Calculations on an unbroken Si-O bond near the Si4O5N2-on-Si(001) interface (1.4 Å into the amorphous Si4O5N2 from interface 1, total charge 0, reaction: among the atoms of Si-O + HF, a step that breaks F-H and forms Si-F and O-H) with r²SCAN+rVV10 (remark: one path at one site in one model; not checked against measurements) yield a reaction energy, ΔE of 0.47 eV. Calculations on an O vacancy near the interface of SiO2 on the polar faces of Al0.25Ga0.75N (5.9 Å into the amorphous SiO2 from interface 1, the metal face, (0001), of Al0.25Ga0.75N against SiO2, total charge 0, reaction: among the atoms of Si-Si + a free H atom, a step that forms Si-H) with DFT (r2SCAN) (remark: one path at one site in one model; the start was held apart, and is no minimum; not checked against measurements) yield a reaction energy, ΔE of -3.13 eV. Calculations on a Ge dangling-bond defect (three Si nearest neighbors) near the interface of SiO2 with (001)-oriented relaxed Si0.75Ge0.25 (0.5 Å into the Si0.75Ge0.25 from interface 2, total charge 0, reaction: Ge-H → bare Ge + H in a nearby bond) with hybrid DFT (HSE06) (remark: one path at one site in one model; the products have a lower arrangement; this method missed its lab check) yield a reaction energy, ΔE of 2.03 eV. Calculations on an As3≡Ga• dangling bond near the Al2O3/In0.5Ga0.5As(110) interface (0.8 Å into the In0.5Ga0.5As from interface 2, the lower (110) face of In0.5Ga0.5As against Al2O3, total charge +1, reaction: Ga-H + H on an anion → bare Ga + H2) with DFT (r2SCAN) (remark: one path at one site in one model; an end point may not be fully relaxed; the path dips below its start; not checked against measurements) yield a reaction energy, ΔE of -0.01 eV. With r²SCAN+rVV10, we obtain for a regular Si-N bond in the near-interface region of Si3N4 on the polar surfaces of Al0.25Ga0.75N (1.1 Å into the amorphous Si3N4 from interface 2, the N face, (000-1), of Al0.25Ga0.75N against Si3N4, total charge 0, reaction: Si-N + H2O → Si-OH + H-N) (remark: one path at one site in one model; the bonds that change differ from those named; an end point may not be fully relaxed; may include a change elsewhere in the stack; the path dips below its end; not checked against measurements) a reaction energy, ΔE of -0.04 eV.